First-principles data

At the r2SCAN+rVV10 level, C4H10N2 [P2_1/c, #14] shows a main component Vzz of the EFG tensor at N of -9.65 ×10²¹ V/m², a N quadrupolar asymmetry parameter ηQ of 0.31, a magnitude of e²qQ/h at the N site of 4.77 MHz and a max. NQR freq. (N) of 3.94 MHz.

At the HSE06 level, Tm(OH)2Cl [P2_1/m, #11] (remark: 4f levels left out) shows a calculated band-gap energy of 6.27 eV.

According to r2SCAN, SmPt3B [P4mm] has a shortest Pt–B bond length of 2.08 Å and a shortest Sm–Pt bond length of 2.89 Å.

At the r2SCAN level, Ti4AgIn [Cmmm, #65] shows a nearest-neighbour Ti–Ti distance of 2.81 Å and a shortest Ag–In bond length of 2.83 Å.

According to r2SCAN+SOC, (C4H4N2)(C6H2O4Cl2) [P-1, #2] has a spin-orbit-induced spin splitting in the valence band of 0.00 meV, a valence-band spin-splitting coefficient α of 0.00 eV Å, a spin splitting ΔCB of 0.00 meV and a conduction-band spin-splitting constant α of 0.00 eV Å.

According to r2SCAN, CaAu6Sn [P-1, #2] has a lightness (L*) of 87, a colour parameter a* of 0.00, a b* value of 8 and a C* of 8.

At the r2SCAN level, YO [Pmmn] shows a conduction-band effective mass along c of 2.2 m0, an electron effective mass along [100] of 2.8 m0 and a conduction-band effective mass along b of 8.5 m0.

According to r2SCAN, Ta8Ru [I4/mmm, #139] has a shortest Ta–Ru bond length of 2.79 Å and a nearest-neighbour Ta–Ta distance of 2.83 Å.

According to r2SCAN, Ag6SiO4(SeO4) [I4_1/amd, #141] has a mean atoms-in-molecules (AIM) charge on Ag of 0.63 e, a mean atoms-in-molecules (AIM) charge on Si of 3.29 e, a mean atoms-in-molecules (AIM) charge on Se of 2.92 e and a mean atoms-in-molecules (AIM) charge on O of -1.25 e.

According to r2SCAN+rVV10, MgBi3 [Imm2, #44] has a spectral reflectance R(λ) at 450 nm of 66 %, a spectral reflectance R(λ) at 550 nm of 71 %, a spectral reflectance R(λ) at 633 nm of 71 % and a spectral reflectance R(λ) at 650 nm of 70 %.

According to r2SCAN, V4NiAuC2 [P-6m2, #187] has an interband part of Im ε(ω) at a photon energy of 0.5 eV of 70, an interband part of Im ε(ω) at a photon energy of 0.75 eV of 47, an interband part of Im ε(ω) at a photon energy of 1 eV of 37, an interband part of Im ε(ω) at a photon energy of 1.25 eV of 39, an interband part of Im ε(ω) at a photon energy of 1.5 eV of 37 and an interband part of Im ε(ω) at a photon energy of 2 eV of 34.

According to r2SCAN shifted to the HSE06 gap, Tl6UO12 [R-3, #148] has a calculated blueshift of the absorption onset from the bandgap of 0.21 eV, an optical absorption edge at 10 μm⁻¹ (direct transitions only) of 2.92 eV, an α_dir(589 nm) of 2.0 per μm and a photovoltaic efficiency limit of a 0.5 μm film from direct optical transitions of 22.5 %.